Calculated properties

TiNi2Ga (space group P4/mmm, tetragonal) by BEEF-vdW => Debye temperature derived from elastic moduli 364.0 K
Rb2PtC6N6 (space group P-31m, trigonal) by PBEsol => Debye temperature derived from elastic moduli 165.6 K
ZnTiGa2 (space group P4/mmm, tetragonal), fixed MgTiGa2 cell by HSE06 => Debye temperature derived from elastic moduli 377.4 K
Cs2MgI4 (space group P21/m, monoclinic) by r2SCAN => Debye temperature derived from elastic moduli 85.94 K
InAlPSb (space group P3m1, trigonal) by AM05 => Debye temperature derived from elastic moduli 271.7 K
ScCu2Zn (space group P4/mmm) by PBEsol => Debye temperature derived from elastic moduli 337.0 K
GaAl3N4 (space group R3m, rhombohedral) by r2SCAN => Debye temperature derived from elastic moduli 843.0 K
InB6N4As3 (space group Imm2, orthorhombic) by PET-OMat-S (machine-learned potential) => Debye temperature derived from elastic moduli 690.6 K
NbIr2Co (space group Amm2, orthorhombic) by PET-OMat-S (machine-learned potential) => Debye temperature derived from elastic moduli 410.9 K
Sr4MgZn3Ge4 (space group Imm2, orthorhombic) by PBEsol => Debye temperature derived from elastic moduli 306.3 K
VMnCoPt (space group Pmmm, orthorhombic) by LDA => Debye temperature derived from elastic moduli 531.0 K
Sr2AsCl (space group R-3m) by r2SCAN => Debye temperature derived from elastic moduli 236.6 K
FrAg2CuSe2 (space group C2/m) by HSE06 => Debye temperature derived from elastic moduli 106.5 K
Ca2SnTe3 (space group P-3m1, trigonal) by HSE06 => Debye temperature derived from elastic moduli 233.1 K
NiAs-type NbS (space group P63/mmc) by PBEsol => Debye temperature derived from elastic moduli 537.5 K
Ti3HfC3 (space group Cmcm, orthorhombic) by r2SCAN => Debye temperature derived from elastic moduli 643.7 K
PrLi2In (space group Fm-3m, cubic) by PBEsol => Debye temperature derived from elastic moduli 283.2 K
PtPd2Mg (space group P4/mmm, tetragonal) by PET-MAD-S 1.6 (machine-learned potential) => Debye temperature derived from elastic moduli 274.1 K
GdLa3O (space group P4/mmm, tetragonal) by r2SCAN => Debye temperature derived from elastic moduli 214.5 K
InGaMgS4 (space group R3m, rhombohedral) by r2SCAN => Debye temperature derived from elastic moduli 268.6 K
LaTaN2O (space group P3221, trigonal) by MACE-MPA-0 (machine-learned potential) => Debye temperature derived from elastic moduli 464.5 K
CaPtP6 (space group C2/m, monoclinic), fixed SrPtP6 cell by r2SCAN => Debye temperature derived from elastic moduli 297.3 K
ScYSe3 (space group P21/m, monoclinic), fixed ScBiSe3 cell by PBEsol => Debye temperature derived from elastic moduli 215.8 K
Ta5Mn2 (space group C2/m, monoclinic) by r2SCAN => Debye temperature derived from elastic moduli 315.6 K